DFT results

Compound & Symmetry & Case & Functional & Remark & Highest-frequency Γ mode without LO–TO splitting [1/cm] \\
\hline
NiSn intermetallic & Cmcm & - & PBEsol & without LO-TO splitting & 236 \\
copper bismuth hafnium sulfide CuBiHfS$_{4}$ & Imma & - & PET-OMat-S (machine-learned potential) & without LO-TO splitting & 329 \\
scandium(III) sulfide (Sc$_{2}$S$_{3}$) & C2/m & - & PBEsol & without LO-TO splitting & 352 \\
zirconium nickel silicide ZrNi$_{2}$Si$_{2}$ & I4/mmm & (001) in-plane biaxial strain of +1.2% & PBEsol & without LO-TO splitting & 496 \\
YHBrI & P6$_{3}$mc & - & rev-vdW-DF2 & without LO-TO splitting & 1010 \\
iron monoaluminide (FeAl) & Imma & at a pressure of 4 GPa & r²SCAN & doubtful: the cells may differ in a second way, such as a distortion that only some of them made, so their differences needn't come from the stated change; without LO-TO splitting & 373 \\
Ti$_{2}$PdFeZn$_{2}$In$_{2}$ & P$\bar{4}$m2 & - & r²SCAN & doubtful; without LO-TO splitting & 248 \\
RuCuGa2 & P4/mmm & - & PET-OMAD-S (machine-learned potential) & without LO-TO splitting & 241 \\